Computed values

[PBEsol] Mg2Cd4Se3Te3 in No. 156, -0.8% uniaxial strain along [11-20]: unit cell dimension a = 4.422 Å, unit-cell parameter c = 21.65 Å, theoretical density = 5.094 g/cc, avg. NN distance rNN = 2.656 Å, shortest bond length from Te to its first coordination sphere = 2.744 Å, d_max from Te to its first coordination shell = 2.807 Å
[PBEsol] Ta3Nb3Ge2 in R32, -1.5% uniaxial strain along [0001]: unit cell dimension a = 7.268 Å, unit-cell parameter c = 8.719 Å, theoretical density = 12.07 g/cc, avg. NN distance rNN = 2.625 Å, shortest bond length from Nb to its first coordination sphere = 2.552 Å, d_max from Nb to its first coordination shell = 3.186 Å
[PBEsol] RuIr2NbO8 in No. 44: unit cell dimension a = 6.451 Å, b = 6.567 Å, unit-cell parameter c = 6.158 Å, theoretical density = 8.993 g/cc, avg. NN distance rNN = 1.971 Å
[PBEsol] MnPdCoNi5 in No. 25: unit cell dimension a = 3.542 Å, b = 3.557 Å, unit-cell parameter c = 7.097 Å, theoretical density = 9.541 g/cc, avg. NN distance rNN = 2.479 Å
[PBE] TaNbO5 in Pmc21, +0.75% uniaxial strain along [010]: unit cell dimension a = 3.606 Å, b = 5.800 Å, unit-cell parameter c = 12.00 Å, theoretical density = 4.681 g/cc, avg. NN distance rNN = 1.864 Å, shortest bond length from Ta to its first coordination sphere = 1.820 Å
[PBE+U] LiMnNiF6 in C2/c: unit cell dimension a = 4.998 Å, b = 8.747 Å, unit-cell parameter c = 9.027 Å, angle β between the conventional lattice vectors a and c = 91.30 deg
[PBEsol] KLaC2O6 in Cm: unit cell dimension a = 6.367 Å, b = 5.181 Å, unit-cell parameter c = 8.337 Å, theoretical density = 3.703 g/cc, avg. NN distance rNN = 1.542 Å, angle β between the conventional lattice vectors a and c = 103.6 deg
[r2SCAN] HfZr3O8 in No. 139: unit cell dimension a = 5.082 Å, unit-cell parameter c = 10.16 Å, theoretical density = 7.342 g/cc, avg. NN distance rNN = 2.196 Å
[PBE+U] NaMn2SnF9 in No. 15: unit cell dimension a = 7.073 Å, b = 13.29 Å, unit-cell parameter c = 7.747 Å, angle β between the conventional lattice vectors a and c = 92.40 deg
[r2SCAN] Ru3IrO8 in Cmmm: unit cell dimension a = 6.343 Å, b = 6.347 Å, unit-cell parameter c = 6.264 Å, theoretical density = 8.210 g/cc, avg. NN distance rNN = 1.944 Å, shortest bond length from O to its first coordination sphere = 1.938 Å
[PBEsol] InGaAlN3 in P3m1, +1.2% uniaxial strain along [11-20]: unit cell dimension a = 3.266 Å, unit-cell parameter c = 16.05 Å, theoretical density = 5.636 g/cc, avg. NN distance rNN = 1.948 Å, shortest bond length from Ga to its first coordination sphere = 1.923 Å, d_max from Ga to its first coordination shell = 1.994 Å
[PBEsol] Sr2TiNbO6 in No. 123, +0.8% uniaxial strain along [001]: unit cell dimension a = 3.953 Å, unit-cell parameter c = 7.983 Å, theoretical density = 5.484 g/cc, avg. NN distance rNN = 2.125 Å, shortest bond length from O to its first coordination sphere = 1.977 Å, d_max from O to its first coordination shell = 2.010 Å
[PBE+U] Ba4MnFeO6 in No. 9: unit cell dimension a = 5.891 Å, b = 11.66 Å, unit-cell parameter c = 12.77 Å, angle β between the conventional lattice vectors a and c = 94.20 deg
[PBEsol] La2NiZnO6 in R-3, +3% uniaxial strain along [0001]: unit cell dimension a = 5.445 Å, unit-cell parameter c = 13.41 Å, theoretical density = 7.203 g/cc, avg. NN distance rNN = 2.001 Å, shortest bond length from Ni to its first coordination sphere = 1.880 Å, d_max from Ni to its first coordination shell = 1.880 Å
[PBE] TiWAl6 in No. 123, -2.4% biaxial strain in the (001) plane: unit cell dimension a = 3.728 Å, unit-cell parameter c = 8.544 Å, theoretical density = 5.503 g/cc, avg. NN distance rNN = 2.636 Å, shortest bond length from Ti to its first coordination sphere = 2.636 Å, d_max from Ti to its first coordination shell = 2.827 Å
[r2SCAN] Ir3In in No. 221: unit cell dimension a = 3.961 Å, theoretical density = 18.48 g/cc, avg. NN distance rNN = 2.801 Å